Calculated properties

RuSi (Pm-3m), in compression along [110], other stresses relaxed
functional: r²SCAN
remark: run without spin, though a magnetic state lies lower at the highest stress; past the first instability in r2SCAN
σ_true (compression positive) at compressive strain ε = 10%: 37.8 GPa
σ_true (compression positive) at compressive strain ε = 12%: 42.3 GPa
σ_true (compression positive) at compressive strain ε = 12.9%: 42.5 GPa
σ_true (compression positive) at compressive strain ε = 14%: 42.2 GPa
σ_true (compression positive) at compressive strain ε = 16%: 38.2 GPa

TaAl3 (I4/mmm, no. 139), D0₂₂ structure, compressive loading in the [001] direction, remaining stresses relaxed
functional: r²SCAN
σ_true (compression positive) at compressive strain ε = 12%: 34.3 GPa
σ_true (compression positive) at compressive strain ε = 14%: 35.6 GPa
σ_true (compression positive) at compressive strain ε = 15%: 34.8 GPa
σ_true (compression positive) at compressive strain ε = 16%: 33.7 GPa

TiAl (P4/mmm, no. 123), L1₀, uniaxial compressive stress along [001], all other stress components zero
functional: RPBE
remark: past the first instability in r2SCAN
σ_true (compression positive) at compressive strain ε = 12%: 9.14 GPa
σ_true (compression positive) at compressive strain ε = 12.9%: 9.26 GPa
σ_true (compression positive) at compressive strain ε = 14%: 9.12 GPa
σ_true (compression positive) at compressive strain ε = 16%: 7.87 GPa

PtAl2 (Fm-3m, no. 225), fluorite phase, compressive loading parallel to [100], uniaxial stress condition
functional: RPBE
remark: past the first instability in r2SCAN
σ_true (compression positive) at compressive strain ε = 12%: 16.7 GPa
σ_true (compression positive) at compressive strain ε = 14%: 21.3 GPa
σ_true (compression positive) at compressive strain ε = 16%: 26.5 GPa
σ_true (compression positive) at compressive strain ε = 18%: 31.9 GPa
σ_true (compression positive) at compressive strain ε = 20%: 38.6 GPa
σ_true (compression positive) at compressive strain ε = 22%: 46.7 GPa